Calculated properties

We ran GGA-PBEsol on neutral interstitial Sn (Sn_i) in K5SnAs3 (#14) (36-atom supercell, referenced to the pure elements) and found that its defect formation energy is 1.26 eV. We ran r²SCAN on neutral interstitial I (I_i) in cesium iodate (#160) (35-atom supercell, referenced to the pure elements) and found that its defect formation energy is 3.19 eV. When a neutral H interstitial in ZrTi2N3 (P-3m1) (24-atom cell, from the pure elements) is calculated with PET-OMat-S (machine-learned potential), the defect formation energy is 1.72 eV. We ran SevenNet-l3i5 (machine-learned potential) on neutral Cu at an interstitial site (Cu_i) in Ge2BiSb3Te8 (#1) (28-atom supercell, referenced to the pure elements) and found that its defect formation energy is -0.03 eV. When a neutral Mo vacancy (site 2 of 2) in delta-MoN (P63mc) (32-atom cell, Mo-rich) is calculated with revPBE (remark: doubtful: it includes the strain energy of another functional's geometry), the defect formation energy is 0.52 eV. When neutral Li at an interstitial site (Li_i) in cubic barium fluoride (#225) (F-rich case, periodic cell with 24 atoms) is calculated with r²SCAN (remark: doubtful: it includes the strain energy of another functional's geometry), the defect formation energy is 2.10 eV. We ran revTPSS on the neutral O vacancy (V_O) (site 2 of 2) in YLuO3 (#155) (30-atom supercell, referenced to the pure elements) (remark: doubtful: it includes the strain energy of another functional's geometry) and found that its defect formation energy is 6.58 eV. When a neutral Si vacancy (next to 6 Ni, 1 Pd and 2 Ru) in Ru4PdNi3Si4 (Pm) (24-atom cell, from the pure elements) is calculated with rev-vdW-DF2 (remark: doubtful: it includes the strain energy of another functional's geometry), the defect formation energy is 3.15 eV. We ran MACE-MPA-0 (machine-learned potential) on neutral H at an interstitial site (H_i) in Li6ZnO4 (#137) (44-atom supercell, referenced to the pure elements) and found that its defect formation energy is 0.35 eV. We ran GGA-PBEsol on the neutral Bi vacancy (V_Bi) (site 2 of 2) in Bi2ZrWO8 (#5) (24-atom supercell, referenced to the pure elements) (remark: doubtful) and found that its defect formation energy is 6.91 eV. We ran PBE+D3(BJ) on the neutral Ga vacancy (V_Ga) (site 1 of 2) in γ-gallium selenide (#160) (-1% biaxial (0001) strain, 28-atom supercell, Ga-rich conditions) and found that its defect formation energy is 2.55 eV. When the neutral Cd vacancy (V_Cd) (site 1 of 2) in CaHfCd6 (#123) (32-atom supercell, referenced to the pure elements) is calculated with PET-OMat-S (machine-learned potential), the defect formation energy is 1.04 eV. When the neutral N vacancy (V_N) (site 1 of 2) in ScAlN2 (#33) (32-atom supercell, referenced to the pure elements) is calculated with r2SCAN+rVV10 (remark: doubtful: it includes the strain energy of another functional's geometry), the defect formation energy is 5.00 eV. We ran MACE-MPA-0 (machine-learned potential) on the neutral N vacancy (V_N) (site 1 of 4) in InAl3N4 (#156) (32-atom supercell, referenced to the pure elements) and found that its defect formation energy is 5.17 eV. We ran GGA-PBEsol on the neutral Sc vacancy (V_Sc) (site 2 of 2) in YSc4N5 (#166) (30-atom supercell, referenced to the pure elements) and found that its defect formation energy is 9.86 eV. When the neutral As vacancy (V_As) in thallium arsenic selenide (#160) (28-atom supercell, referenced to the pure elements) is calculated with r²SCAN, the defect formation energy is 1.85 eV. When a neutral O interstitial in SnGe6Si3 (R3m) (30-atom cell, from the pure elements) is calculated with GGA-PBE (remark: doubtful: it relaxed to a cell whose proportions differ from the given one's by over 8%), the defect formation energy is -2.21 eV. We ran MACE-MPA-0 (machine-learned potential) on neutral H at an interstitial site (H_i) in tetragonal lanthanum dicarbide (La-rich case, periodic cell with 24 atoms) and found that its defect formation energy is 0.05 eV. When a neutral Se vacancy (site 4 of 5) in HfTi4Se10 (P-3m1) (45-atom cell, from the pure elements) is calculated with MACE-MPA-0 (machine-learned potential) (remark: doubtful: it includes the strain energy of another functional's geometry), the defect formation energy is 1.77 eV. When a neutral I vacancy in LaOI (P4/nmm) (24-atom cell, from the pure elements) is calculated with PET-OMat-S+D3(BJ) (machine-learned potential), the defect formation energy is 3.42 eV. We ran r²SCAN on neutral O at an interstitial site (O_i) in carbon (#141) ((001) biaxial strain ε = -1%, 32-atom cell, relative to the pure elements) (remark: doubtful: it includes the strain energy of another functional's geometry) and found that its defect formation energy is 8.71 eV. When neutral interstitial Ge (Ge_i) in GeSi5 (#44) (Ge-rich case, periodic cell with 30 atoms) is calculated with PET-OMat-S (machine-learned potential), the defect formation energy is 3.69 eV. We ran DFT-LDA on neutral antisite Al on the In sublattice (Al_In) (site 3 of 4) in In4GaAlAs6 (#1) (24-atom supercell, referenced to the pure elements) (remark: doubtful) and found that its defect formation energy is -0.44 eV. We ran DFT-LDA on neutral interstitial Mo (Mo_i) in MoSSe (#156) (36-atom supercell, referenced to the pure elements) (remark: doubtful: it includes the strain energy of another functional's geometry) and found that its defect formation energy is 2.91 eV. We ran GGA-PBEsol on neutral H at an interstitial site (H_i) in Al2CTe (#160) (64-atom supercell, referenced to the pure elements) and found that its defect formation energy is -0.26 eV. We ran PET-OMat-S (machine-learned potential) on the neutral W vacancy (V_W) (next to 12 Al) in W2NiAl5 (#123) (32-atom supercell, referenced to the pure elements) and found that its defect formation energy is 0.26 eV. We ran vdW-DF-cx on a neutral S vacancy (site 1 of 5) in W4S5Se3 (P3m1) (36-atom cell, from the pure elements) (remark: doubtful: it includes the strain energy of another functional's geometry) and found that its defect formation energy is 3.56 eV. We ran GGA-PBE on the neutral P vacancy (V_P) in Al2AsP (#156) (36-atom supercell, referenced to the pure elements) and found that its defect formation energy is 4.04 eV. When the neutral Sb vacancy (V_Sb) in rock salt lanthanum antimonide (Sb-rich case, periodic cell with 32 atoms) is calculated with GGA-PBE, the defect formation energy is 3.03 eV. We ran PBE+D4 on the neutral Te vacancy (V_Te) (site 4 of 4) in Cd3SeTe2 (#156) (36-atom supercell, referenced to the pure elements) (remark: doubtful: it includes the strain energy of another functional's geometry) and found that its defect formation energy is 2.24 eV. When neutral antisite Ti on the Ag sublattice (Ti_Ag) (next to 2 Ag, 3 Ge, 1 Si and 6 Ti) in Ag2Ti2SiGe (#31) (24-atom supercell, referenced to the pure elements) is calculated with PET-OMat-S (machine-learned potential), the defect formation energy is -0.94 eV. When the neutral Cd vacancy (V_Cd) (site 3 of 3) in Cd3HgSe2Te2 (#156) (32-atom supercell, referenced to the pure elements) is calculated with GGA-PBEsol, the defect formation energy is 2.35 eV.